Calculated properties

| crystal | space group | system | theory | remark | result |
|---|---|---|---|---|---|
| amorphous HfO2 with 6.7 OH per 100 Å² of surface | - | reaction [C6H5N]H* + HfCp2Me2 → [C6H5N]Hf(C5H5)2Me* + CH4 (HfCp2Me2 = bis(cyclopentadienyl)dimethylhafnium) at a full inhibitor layer of aniline (bound by aniline + OH* → C6H6N* + H2O; 4.2 per nm²), less one molecule per cell,, 1.19 nm² cell, gas at 10 Pa | transition-state theory on optB88-vdW//r²SCAN+rVV10 | not checked against measurements; one patch of a glass that a learned potential made; with estimated vibrations | activation energy for reaction out of the adsorbed state from the Arrhenius equation at 250 °C 1.65 eV; log10 of the rate constant from the adsorbed state in s⁻¹ at 250 °C -5.0; log10 of the backward rate constant (s⁻¹) at 250 °C 0.6; base-10 logarithm of the reactive sticking coefficient, 250 °C -14.6 |
| orthorhombic TiSi2 (titanium disilicide) | Fddd | cleavage along the (111) plane, C54 structure, axes b < a < c, cut between atomic planes 0.28 Å apart, with Si outermost on both sides | RPBE on rescaled r²SCAN geometries | not checked against measurements | work of cleavage into two relaxed (1×1) surfaces 2.87 J/m2 |
| gaseous Ti(OtBu)2 | - | name: bis(tert-butoxo)titanium | ωB97M-V//ωB97X-D3(BJ) | - | ΔE_relax (cation, neutral geometry → cation geometry) -0.26 eV; E(anion//anion) − E(anion//neutral) -0.05 eV |
| Cl/Ge(001)-(2×1) | - | neutral Sb atom on Ge's site, 1.28 nm² cell | rev-vdW-DF2//r²SCAN+rVV10 | r2SCAN+rVV10 missed its lab check | segregation energy from the ninth atomic layer to the top atomic layer, with that site's Cl gone to the gas as ½ Cl2 (negative if favourable) 0.22 eV |
| atomic O adsorbed on α-quartz SiO2(10-10) with 7.6 vicinal silanols per nm² | - | coverage 0.76 per nm² | rev-vdW-DF2//r²SCAN+rVV10 | the same calculation in r2SCAN+rVV10 missed its lab check; at best metastable, as a reacted form is lower in r2SCAN+rVV10; a bond of the surface opens | energy of adsorption, negative when adsorption is favorable -1.52 eV; adsorption energy relative to ½ O2 1.56 eV |
| H-terminated Si(100)-(2×1) (one H per dimer atom) | - | N atom (in C9H17HfN2; bonded to 2 C and Hf; one of 2 alike) of the adsorbed product of the step Si-H* + HfCp(NMe2)3 → Si-Hf(C5H5)(NMe2)2* + HNMe2, coverage 0.85 per nm² | PBEsol ΔSCF on r²SCAN+rVV10 geometries | not checked against measurements; the product may have lower forms | N 1s core-level shift (CLS) from the N site with 2 C and one Hf as bonded neighbors in gas-phase Hf(C5H5)(NMe2)3 -0.25 eV |
| pristine Mo(110) | - | surface Mo atom (bonded to H and 10 Mo, and to Si of the adsorbate; level with the adsorbate-free surface's top heavy atom; one of 2 alike) beside the adsorbed product of the step SiH3(NiPr2) → SiH3* + NiPr2*, coverage 0.89 per nm² | r²SCAN+rVV10 | the product may have lower forms | r(Mo-H) 1.84 Å; minimum Mo–Mo bond length 2.70 Å; maximum Mo–Mo bond length 3.17 Å; r(Mo_surf–Si_ads) 2.51 Å |
| isolated system of one neutral boron atom and one neutral strontium atom | - | lowest electronic state found | scalar-relativistic r²SCAN | - | energy of the next electron configuration found above the lowest at 0.125 Å separation 0.14 eV; energy of the next electron configuration found above the lowest at 0.15 Å separation 0.21 eV; energy of the next electron configuration found above the lowest at 0.2 Å separation 0.11 eV; energy of the next electron configuration found above the lowest at 0.25 Å separation 0.16 eV; energy of the next electron configuration found above the lowest at 0.3 Å separation 0.87 eV; energy of the next electron configuration found above the lowest at 0.6 Å separation 0.88 eV |